First-principles data

Formula & Case & Theory & Remark & log10(net TOF / s⁻¹) at 150 °C, without competing reactions & log10(net TOF / s⁻¹) at 250 °C, without competing reactions & log10(net TOF / s⁻¹) at 350 °C, without competing reactions \\
\hline
a-SiO₂ with an OH site density of 4.1 sites/nm² & reaction [C6H4N3]* + Hf(NMe2)4 → NMe2* + [C6H4N3]Hf(NMe2)3 (Hf(NMe2)4 = tetrakis(dimethylamido)hafnium) at a full inhibitor layer of benzotriazole (bound by benzotriazole + OH* → C6H4N3* + H2O; 2.1 per nm²), less one molecule per cell,, surface cell area 1.45 nm², p = 10 Pa & transition-state theory on ωB97M-V//r²SCAN+rVV10 & not checked against measurements; an unconfirmed saddle; one patch of a glass that a learned potential made; the reference layer relaxed to a lower form; the slab has a lower form; with estimated vibrations & 4.1 & 4.0 & 3.3 \\
amorphous Si3N4 with 4.3 NH2 and 4.3 NH per nm² & reaction N-H* + Ru(EtCp)2 → N-Ru(EtCp)* + EtCpH (Ru(EtCp)2 = bis(ethylcyclopentadienyl)ruthenium) at a full inhibitor layer of 2,2,6,6-tetramethyl-3,5-heptanedione (enol) (bound by Hthd + NH2* → C11H19O2* + NH3; 1.7 per nm²), less one molecule per cell,, 1.16 nm² cell, gas at 10 Pa & transition-state theory on rev-vdW-DF2//r²SCAN+rVV10 & not checked against measurements; crowded by its periodic images; its edge-sharing tetrahedra may be unusually reactive; one patch of a glass that a learned potential made; the product can fall back, so it assumes a further step that takes 1 s; the reference layer relaxed to a lower form; the slab has a lower form; with estimated vibrations & -25.5 & -19.9 & -16.1 \\
clean ruthenium (0001) surface & reaction Ru(dmbd)(CO)3 → C9H9O3Ru* + H* (by C-H scission; Ru(dmbd)(CO)3 = tricarbonyl(2,3-dimethylbutadiene)ruthenium) at a full inhibitor layer of butanal (bound by butanal → C4H7O* + ½ H2; 3.8 per nm²), less one molecule per cell,, surface cell area 1.57 nm², p = 10 Pa & transition-state theory on rev-vdW-DF2//r²SCAN+rVV10 & not checked against measurements; assumes that the H is carried off; with estimated vibrations & -5.1 & -4.7 & -4.3 \\